Computed values

Crystal  Symmetry  Case  Functional  Result
Rh6 Ta1 Ti1  Fm-3m, cubic  -  PET-OMAD-S (machine-learned potential)  G_Hill 142.0 GPa; Hill Young's modulus EH 359.4 GPa; maximum zone-centre vibrational frequency of the computational cell 258.8 cm^-1; energy of mixing ΔE_mix (reference states: TiRh3 and TaRh3, both in space group Pm-3m) -3.072 meV atom⁻¹; νH 0.265; vL (polycrystal) 5.940 km s⁻¹
Al1 B1 P1 Sb1  P3m1, trigonal  +2.4% uniaxial deformation along [0001]  PBEsol  G_Hill 58.35 GPa; Hill Young's modulus EH 141.8 GPa; elastic constant C11 178.6 GPa; elastic constant C12 45.54 GPa; elastic constant C13 24.28 GPa